Calculated properties

PBE0@PBE predicts that ordered Y₂Hf₀.₅Zr₁.₅O₇ (R3̄m) has a calculated smallest direct gap of 5.444 eV.
evGW0@r2SCAN predicts that Mg₄CdHgS₆ (P1) has a calculated smallest direct gap of 3.768 eV.
sX-LDA gives ordered Ba₀.₅Sr₀.₅O₂ (C2/m) a calculated smallest direct gap of 4.851 eV and a median energy of the optical transitions of 11.91 eV.
HSEsol predicts that AgInTe2 (I-42d) (-0.5% biaxial strain in the (100) plane) has a calculated smallest direct gap of 0.872 eV. Experimentally, unstrained AgInTe2 (I-42d) has a smallest direct gap of 1.12 eV (300 K, absorption).
DFT-PBEsol predicts that Li₂CuPS₄ (Pc) (at the lattice parameters of Li₂CuSbS₄) has a calculated smallest direct gap of 2.057 eV.
GW (G0W0@PBEsol) gives AgCN (R3m) (biaxial ε∥ = -0.5%, (112̄0) plane) a calculated smallest direct gap of 5.948 eV.
hybrid DFT (HSE06) gives BeCdHg₄Zn₂Te₈ (Cm) (at a pressure of 1 GPa) a calculated smallest direct gap of 0.836 eV.
DFT-PBEsol gives CsNaPdSi2 (P-6m2) a calculated smallest direct gap of 0.542 eV.
WC predicts that BaCaZr2O6 (Amm2) has a calculated smallest direct gap of 3.593 eV.
HSE06@PBE gives tetragonal TlInTe₂ (biaxial ε∥ = -3%, (100) plane) a calculated smallest direct gap of 0.980 eV.
hybrid DFT (HSE06) gives MgTiN₂ (I4₁/amd) a calculated smallest direct gap of 0.756 eV.
HSEsol gives Ba₂TiSnO₆ (Fm3̄m) a calculated smallest direct gap of 4.497 eV.
r2SCAN+rVV10 predicts that La₂Te₂S (R3̄m) has a calculated smallest direct gap of 1.510 eV.
TASK gives Ga4SiC4 (P63mc) a calculated smallest direct gap of 2.466 eV.
DFT-PBEsol gives ordered Mg₀.₄Hg₀.₆Te (I4̄m2) (biaxial ε∥ = +1.6%, (001) plane) a calculated smallest direct gap of 0.253 eV.
hybrid DFT (HSE06) gives Hf₂N₂Se (P3̄m1) a calculated smallest direct gap of 2.804 eV, a median energy of the optical transitions of 6.722 eV and an energy relative to the P63/mmc structure of 16.85 meV/atom.